Simulation summary

Q: What does r2SCAN ΔSCF on r2SCAN+rVV10 geometries give for a surface In atom (bonded to 4 O, and to O of the adsorbate; 1.1 Å below the adsorbate-free surface's top heavy atom) beside reacted acetic acid (split into C2H3O2 (on In and Zn) and H (on O)) on bare amorphous InGaZnO₄ substrate (coverage 0.86 per nm²) (remark: its lab check passed, but had no case like this; one small patch, and a learned potential made the glass; other products may be lower)?
A: The In 3d5/2 binding energy shift relative to the substrate peak is 0.46 eV, the initial-state In 3d5/2 chemical shift referenced to the substrate signal is 0.24 eV and the relaxation contribution to the In 3d5/2 chemical shift with respect to the substrate peak is 0.22 eV.